Computed values

| crystal | case | theory | remark | result |
|---|---|---|---|---|
| GeH3-H oxidation at the Ge-H bond (oxidant: HO2⁻, solvent: water) | 3 further explicit waters, etchant at 1 mol/L, one-step oxidation | r2SCAN-D4/SMD//B3LYP-D4 | this method missed its lab check | free energy of the pre-reaction complex with respect to the isolated reactants at 25 °C 18.5 kJ/mol; Gibbs energy of the transition state relative to the separated reactants (Ge-O forms, H-O forms, Ge-H breaks, O-O breaks and H transfer, 25 °C) 85.6 kJ/mol; relative free energy of the product complex (PC) at 25 °C, with the sum of the isolated reactants set to zero -341.6 kJ/mol |
| aq. HO2⁻ oxidation of GeF3-SiH3 (Ge-Si bond, cluster model for SiGe) | 3 further explicit waters, etchant at 1 mol/L, multistep oxidation | r2SCAN-D4/SMD//B3LYP-D4 | this method missed its lab check | free energy of the pre-reaction complex with respect to the isolated reactants at 25 °C 22.7 kJ/mol; free-energy change at 25 °C from the separated reactants to the intermediate with the bond broken and the site left vacant -127.7 kJ/mol; Gibbs energy of the second transition state relative to the separated reactants (Ge-O forms and O-O breaks, 25 °C) -105.0 kJ/mol; relative free energy of the product complex (PC) at 25 °C, with the sum of the isolated reactants set to zero -517.4 kJ/mol |
| Si–N scission by HF2⁻(aq) at SiF2-NH in cyclo-SiF2NH(SiH2NH)2 (Si3N4 cluster model) | 3 further explicit waters, etchant at 1 mol/L, associative path | LC-ωPBE-D3(BJ)/SMD//B3LYP-D4 | this method missed its lab check | free energy of the pre-reaction complex with respect to the isolated reactants at 25 °C 30.8 kJ/mol; ΔG‡(TS1) vs. separated reactants (Si–F formation + H transfer, 25 °C) 52.1 kJ/mol; Gibbs free energy at 25 °C of adduct intermediate Int1 referenced to the infinitely separated reactants 22.0 kJ/mol; Gibbs free energy of TS2 (Si–O bond formation with H transfer) relative to the separated reactants at 25 °C 66.9 kJ/mol; Gibbs free energy of the second intermediate (adduct) relative to the separated reactants at 25 °C -1.8 kJ/mol; ΔG(isolated reactants → TS3) at 25 °C with Si-N bond breaking and H transfer in TS3 17.0 kJ/mol |
| the aqueous cleavage of the Si-O bond of Si(OH)2F-OSi(OH)3 (a cluster model of SiO2) by NH3 | 3 further explicit waters, etchant at 1 mol/L, associative path | ωB97M-V/C-PCM//B3LYP-D4 | this method missed its lab check | free energy of the pre-reaction complex with respect to the isolated reactants at 25 °C 2.4 kJ/mol; ΔG‡(TS1) vs. separated reactants (Si–N formation, 25 °C) 32.7 kJ/mol; Gibbs free energy at 25 °C of adduct intermediate Int1 referenced to the infinitely separated reactants 14.9 kJ/mol; ΔG of TS2 vs. separated reactants (Si–O formation, 25 °C) 56.7 kJ/mol; Gibbs free energy of the second intermediate (adduct) relative to the separated reactants at 25 °C 48.4 kJ/mol; G(TS3, 3 H transfers) − ΣG(isolated reactants) at 25 °C 90.5 kJ/mol |
| oxidative attack of aqueous H2O2, together with HF, on the Si–Ge bond of the SiGe model cluster Si(GeH3)(OH)2-GeH3 | 3 further explicit waters, etchant at 1 mol/L, its parts already together, multistep oxidation | ωB97M-V/C-PCM//B3LYP-D4 | this method missed its lab check | free energy of the pre-reaction complex with respect to the isolated reactants at 25 °C 15.7 kJ/mol; first transition-state Gibbs energy referenced to infinitely separated reactants (silicon–oxygen bond formation and 3 hydrogen transfers, 25 °C) 82.2 kJ/mol; G(adduct intermediate) − G(separated reactants) at 25 °C 47.8 kJ/mol; TS2 free energy at 25 °C referenced to infinitely separated reactants (Ge-O bond making, Si-Ge and O-O bond breaking, H transfer) 85.7 kJ/mol; relative free energy of the product complex (PC) at 25 °C, with the sum of the isolated reactants set to zero -460.2 kJ/mol |
| Ge-Ge bond-breaking attack of OH⁻(aq) on the GeH2(OH)-GeH3 cluster model of germanium | 3 further explicit waters, etchant at 1 mol/L, associative path | ωB97M-V/SMD//B3LYP-D4 | this method missed its lab check | free energy of the pre-reaction complex with respect to the isolated reactants at 25 °C 16.4 kJ/mol; ΔG‡(TS1) vs. separated reactants (Ge–O formation + H transfer, 25 °C) 39.8 kJ/mol; Gibbs free energy at 25 °C of adduct intermediate Int1 referenced to the infinitely separated reactants 32.7 kJ/mol; Gibbs energy change from the separated reactants to transition state 2 (Ge–Ge bond scission) at 25 °C 66.7 kJ/mol; ΔG of the second intermediate vs. separated reactants (bond broken, new group bound to the center, 25 °C) 51.2 kJ/mol; free energy of the H-transfer transition state TS3 relative to the isolated reactants at 25 °C 78.4 kJ/mol |
| the aqueous cleavage of the B-O bond of BF2-OSi(OH)3 (a cluster model of borosilicate glass) by acid hydrolysis with H3O⁺ | 3 further explicit waters, etchant at 1 mol/L, associative path | ωB97M-V/SMD//B3LYP-D4 | this method missed its lab check; probably too high, as the hydronium must stay beside the bond | free energy of the pre-reaction complex with respect to the isolated reactants at 25 °C 31.5 kJ/mol; ΔG‡(TS1) vs. separated reactants (B–O formation + H transfer, 25 °C) 33.4 kJ/mol; Gibbs free energy at 25 °C of adduct intermediate Int1 referenced to the infinitely separated reactants 3.8 kJ/mol; Gibbs free energy of the second intermediate (adduct) relative to the separated reactants at 25 °C 13.1 kJ/mol; relative free energy of the product complex (PC) at 25 °C, with the sum of the isolated reactants set to zero 12.9 kJ/mol |
| the aqueous cleavage of the Si-O bond of SiF3-OSi(OH)3 (a cluster model of SiO2) by OH⁻ with N(CH3)4⁺ | 3 further explicit waters, etchant at 1 mol/L, its parts already together, associative path | PBE0-D3(BJ)/SMD//B3LYP-D4 | this method missed its lab check | free energy of the pre-reaction complex with respect to the isolated reactants at 25 °C -37.0 kJ/mol; ΔG‡(TS1) vs. separated reactants (Si–O formation + H transfer, 25 °C) -27.1 kJ/mol; Gibbs free energy at 25 °C of adduct intermediate Int1 referenced to the infinitely separated reactants -89.2 kJ/mol; ΔG of TS2 vs. separated reactants (Si–O formation, 25 °C) -47.8 kJ/mol; Gibbs free energy of the second intermediate (adduct) relative to the separated reactants at 25 °C -53.4 kJ/mol; G(TS3, 3 H transfers) − ΣG(isolated reactants) at 25 °C -21.7 kJ/mol |
| the aqueous cleavage of the Si-Si bond of SiH2(OH)-SiH2SiH3 (a cluster model of silicon) by OH⁻ | 3 further explicit waters, etchant at 1 mol/L, associative path | r2SCAN-D4/SMD//B3LYP-D4 | this method missed its lab check | free energy of the pre-reaction complex with respect to the isolated reactants at 25 °C -20.2 kJ/mol; ΔG‡(TS1) vs. separated reactants (Si–O formation, 25 °C) 29.1 kJ/mol; Gibbs free energy at 25 °C of adduct intermediate Int1 referenced to the infinitely separated reactants 14.2 kJ/mol; ΔG of the second intermediate vs. separated reactants (bond broken, new group bound to the center, 25 °C) -20.6 kJ/mol; free energy of the H-transfer transition state TS3 relative to the isolated reactants at 25 °C -21.8 kJ/mol; relative free energy of the product complex (PC) at 25 °C, with the sum of the isolated reactants set to zero -101.0 kJ/mol |
| Si–O bond scission in aqueous Si(OSiH3)(OH)F-OSiH3, a molecular model of SiO2, by H2O with the aid of H3PO4 | 3 further explicit waters, etchant at 1 mol/L, associative path | r2SCAN-D4/SMD//B3LYP-D4 | this method missed its lab check | free energy of the pre-reaction complex with respect to the isolated reactants at 25 °C 13.8 kJ/mol; ΔG‡(TS1) vs. separated reactants (Si–O formation, 25 °C) 59.3 kJ/mol; Gibbs free energy at 25 °C of adduct intermediate Int1 referenced to the infinitely separated reactants 35.2 kJ/mol; G_rel of the 2nd TS (H transfer, 25 °C, reference: reactants at infinite separation) 44.6 kJ/mol; Gibbs free energy of the second intermediate (adduct) relative to the separated reactants at 25 °C 41.3 kJ/mol; Gibbs free energy of the third intermediate (adduct) relative to the separated reactants at 25 °C 50.3 kJ/mol |
| the aqueous oxidation of the Si-Si bond of SiF-Si under the dimer of a nine-atom cage cut from Si(100) and capped with H (a cluster model of silicon) by peracetic acid | 3 further explicit waters, etchant at 1 mol/L, multistep oxidation | ωB97M-V/C-PCM//B3LYP-D4 | this method missed its lab check | free energy of the pre-reaction complex with respect to the isolated reactants at 25 °C 30.1 kJ/mol; ΔG‡(TS1) vs. separated reactants (Si–O formation + H transfer, 25 °C) 76.1 kJ/mol; G(adduct intermediate) − G(separated reactants) at 25 °C 75.3 kJ/mol; Gibbs free energy of TS2 (Si–O formation, Si–Si and O–O cleavage, H transfer) relative to the separated reactants at 25 °C 90.0 kJ/mol; relative free energy of the product complex (PC) at 25 °C, with the sum of the isolated reactants set to zero -484.0 kJ/mol |
| the aqueous cleavage of the Si-Cl bond of SiCl3-Cl by HF2⁻ | 3 further explicit waters, etchant at 1 mol/L, associative path | LC-ωPBE-D3(BJ)/SMD//B3LYP-D4 | this method missed its lab check | free energy of the pre-reaction complex with respect to the isolated reactants at 25 °C 36.2 kJ/mol; ΔG‡(TS1) vs. separated reactants (Si–F formation, 25 °C) 50.6 kJ/mol; G(adduct intermediate) − G(separated reactants) at 25 °C -14.7 kJ/mol; ΔG‡(TS2) with respect to the separated reactants for Si–Cl bond scission at 25 °C -0.4 kJ/mol; relative free energy of the product complex (PC) at 25 °C, with the sum of the isolated reactants set to zero -68.4 kJ/mol |